Calculated properties

1. Al3As2Sb (Imm2): GGA-PBEsol lattice constant a 4.128 Å, lattice constant b 12.38 Å, lattice constant c 5.832 Å, density 3.929 g/cm³, mean distance to the nearest neighbour 2.490 Å, shortest distance between two atoms 2.463 Å
2. MgAgAs-type LuAuSn, (110) facet, 11.6 Å thick: r2SCAN+D3(BJ) density of states within about 0.2 eV of the Fermi level 0.358 states/eV per atom
3. Fe4Co (C2/c), (001) facet, 8.8 Å thick: r²SCAN (remark: doubtful) work function 4.54 eV
4. InGa7Se8 (P1): PBE+D3(BJ) calculated widest gap near the Fermi level 0.718 eV, calculated gap between filled and empty levels 0.718 eV
5. Li2VAlO4 (Pmmn): GGA-PBEsol calculated widest gap near the Fermi level 2.506 eV, calculated gap between filled and empty levels 0.000 eV
6. Sr3Ca3Au2Zn2 (Amm2): PBE+D3 (remark: doubtful: it includes the strain energy of another functional's geometry) formation energy -0.38 eV/atom
7. Be4TeO7 (F-43m), Sb substituting for Be, 1 in 16: GGA-PBE lattice constant a 7.831 Å, mean distance from the doped site to its 4 nearest neighbours 2.053 Å, change in volume per atom 6.901 %
8. V2H (I41/amd), neutral V vacancy, 24-atom cell, H-rich: PET-OMAD-S (machine-learned potential) formation energy 2.02 eV
9. ScAlCTe (R3m), (11-20) facet, 15.2 Å thick: GGA-PBEsol mean distance to the nearest neighbour 2.135 Å, distance between the film's outermost nuclei 14.65 Å, shortest distance between two atoms 1.851 Å
10. FePtSi4 (R-3m), (11-20) surface, 3.8 Å film: GGA-PBEsol (remark: doubtful) calculated band gap 0.00 eV
11. LuVS4 (I4_1/amd): SevenNet-0 (machine-learned potential) volume 23.7 Å³/atom
12. Li8SO3 (Pm-3m): GGA-PBEsol highest zone-centre vibration of the computed cell 735.2 cm⁻¹
13. AlB2-type lutetium diboride, (11-20) facet, 6.4 Å thick: r²SCAN mean distance to the nearest neighbour 2.001 Å, distance between the film's outermost nuclei 5.223 Å, shortest distance between two atoms 1.649 Å
14. In2GaAlN4 (Pm), Cd_Al, 1 of 4 replaced: RPBE (remark: doubtful) net spin moment of the cell 0.020 μB, largest spin moment on one atom 0.001 μB
15. ZrTaNb2N4 (P3m1), Ti_Ta, 1 of 4 replaced: r²SCAN density of states within about 0.4 eV of the Fermi level 0.258 states/eV per atom
16. Si4C (I-4m2), Sb_Si (site 5 of 5), x_Sb = 6.25%: DFT-LDA density of states within about 0.4 eV of the Fermi level 0.147 states/eV per atom
17. Ba2LaTaO6 (C2/m): GGA-PBE volume 16.6 Å³/atom
18. Li2AgCl3 (Immm), (010) facet, 5.2 Å thick: revPBE electron affinity 2.56 eV
19. WC-type tantalum arsenide, (11-20) facet, 10.1 Å thick: GGA-PBEsol mean distance to the nearest neighbour 2.580 Å, distance between the film's outermost nuclei 9.071 Å, shortest distance between two atoms 2.552 Å
20. cubic indium germanate, Mg_In, 1 of 8 replaced: LAK (remark: doubtful: it includes the strain energy of another functional's geometry) substitution energy -0.16 eV
21. WMoSe4 (Pmma): SevenNet-0+D3(BJ) (machine-learned potential) volume 20.1 Å³/atom
22. InGaTe2, sheet: HSE calculated band gap 2.13 eV
23. CaFCl (P3m1), 2D sheet, 1 monolayer: PBE+D3(BJ) calculated smallest direct gap 3.740 eV
24. CaMg2Sb2 (P-3m1), (0001) surface, 14.9 Å film: GGA-PBE electron affinity 2.36 eV